| crystal | symmetry | theory | electron occupation of the 4d subshell per zirconium atom | centroid of the occupied Zr 4d PDOS (EF = 0) [eV] | electron occupation of the 3d subshell per manganese atom | centroid of the occupied Mn 3d PDOS (EF = 0) [eV] | electron occupation of the 3d subshell per iron atom | centroid of the occupied Fe 3d PDOS (EF = 0) [eV] |
|---|---|---|---|---|---|---|---|---|
| FeMnZr2 | Fm-3m | r2SCAN meta-GGA | 3.2 | -1.99 | 5.6 | -2.94 | 6.8 | -2.07 |